Simulation summary

Compound	Space group	Case	Functional	Remark	Result
B1 MgO	-	P on the O site, neutral charge state, 1 unpaired electron, defect concentration 1 × 10²⁰ cm⁻³	r2SCAN + T-matrix and Boltzmann transport	this method missed its lab check; leaves out scattering by the defect's spin or reorientation; the change in the bonds probably reaches beyond the atoms calculated	mode-averaged phonon-defect scattering rate at ν = 2 THz 2.2 ns⁻¹; mode-averaged phonon-defect scattering rate at ν = 3 THz 16 ns⁻¹; mode-averaged phonon-defect scattering rate at ν = 4 THz 79 ns⁻¹; mode-averaged phonon-defect scattering rate at ν = 6 THz 320 ns⁻¹; mode-averaged phonon-defect scattering rate at ν = 8 THz 220 ns⁻¹; mode-averaged phonon-defect scattering rate at ν = 12 THz 250 ns⁻¹
zinc-blende SiC (3C, F-43m) with 6.25% Sb substitution on the Si sublattice (3.0×10²¹ dopants/cm³)	-	periodic dopants in the neutral charge state, lattice vectors of the r2SCAN-relaxed undoped host, spin-orbit effects omitted	TASK on r2SCAN geometries	the same calculation in HSE06 missed its lab check	Fermi energy measured from the top of the valence band 2.911 eV; electron conductivity effective mass 0.388 mₑ; bare plasma energy 3.28 eV
the gas-phase dissociative ionization e⁻ + SiF3(OMe) → SiF3 + OCH3⁺ (rearranged) + 2 e⁻	-	-	ωB97M-V//ωB97X-D3(BJ)	not checked against measurements	0 K thermochemical limit for the reaction 12.56 eV
monoclinic HfO₂	P2₁/c, #14	pair made of C on the O site and Sr on the Hf site, C1-symmetric defect at the 3-fold O site, q = +2	RPBE at r2SCAN's lattice	-	⟨d(C–O)⟩ over 2 O neighbors of the defect C 1.334 Å
single Rh atom on suspended monolayer h-BN with a B monovacancy, 4% biaxial tension applied	-	-	r2SCAN+rVV10	this method missed its lab check	adsorption energy at the most stable site, relative to the isolated atom (positive = bound) 8.51 eV; ΔETS for atom permeation, referenced to the gas-phase atom -6.99 eV; lowest-energy-site energy with respect to bulk rhodium -2.72 eV; energy relative to bulk Rh at the transition state for passing through -1.21 eV; energy change from an adatom on the pristine sheet to the most stable site -7.20 eV; transition-state energy for passing through the sheet, relative to an adatom on the pristine sheet -5.68 eV
SiMe3(NEt2) adsorbed on Si(100)-(2×1), with one Cl on each dimer atom	-	undissociated, 0.85 molecules/nm²	r2SCAN+rVV10	the gap nearly closes, so it's sensitive to the cell and method	shortest nonbonded H···Cl distance between adsorbate H and surface Cl 2.92 Å
reaction Rh(cod)(Cp)* → Rh(cod)* + (Cp)* on Rh(111) precovered with 10.2 H per nm²	-	1.57 nm² cell, cod: 1,5-cyclooctadiene	RPBE//rev-vdW-DF2	any barrier to entering the layer is left out; the saddle is mainly another motion than the bond's breaking	apparent activation barrier, referenced to the gas-phase reactant 1.22 eV
5-layer MoS₂ with AbA BaB AbA BaB AbA stacking	-	atomic planes listed from the bottom, A/B/C for anions and a/b/c for cations	rev-vdW-DF2	not checked against measurements	fixed lattice constant (a = a_monolayer) 3.163 Å; interlayer binding energy per unit area per interface 22.77 meV/Å²; potential step (top vacuum minus bottom vacuum) 0.0 mV; 2D polarization Pz (+z upward, normal to the layers) 0.000 pC/m
(La, V) co-doped rutile TiO₂ with 1 La and 1 V on Ti sites in 8 formula units	-	most stable configuration found, cell and ions fully relaxed, P1 symmetry, ideal rutile axes (a ≤ b)	PBEsol	the same calculation in PBEsol on the r2SCAN+rVV10 structure missed its lab check; the rutile cell is partly reconstructed	optical dielectric constant along the a axis 5.53; bb component of the electronic dielectric tensor 5.49; ε∞ (E ∥ c) 6.26
N/Ru(0001) with 15.9 N atoms nm⁻² adsorbed on the originally clean surface	-	surface unit cell of 0.76 nm²	r2SCAN+rVV10	a rebuilt layer, which a real surface needn't reach	mean Bader charge of added N bonded to 3 Ru -0.87 e; mean N-Ru bond distance for added N coordinated to 3 Ru 1.917 Å
C₂H₆ on fluorinated m-ZrO₂(1̄11), surface F density 18.0 × 10¹⁴ cm⁻²	-	undissociated, 0.75 molecules/nm²	r2SCAN+rVV10	the surface is metastable, as it has a lower form	Bader charge on the adsorbate (net, positive for electron loss) 0.03 e; shift in the local vacuum level above the surface upon adsorption -0.17 eV
SiCl₃F_ad → SiCl₂F_ad + Cl_ad on IrSi (011) (Si-terminated, axes b < a < c)	-	-	rev-vdW-DF2	this method missed its lab check	activation energy from the adsorbed reactant 0.74 eV; apparent activation barrier, referenced to the gas-phase reactant 0.32 eV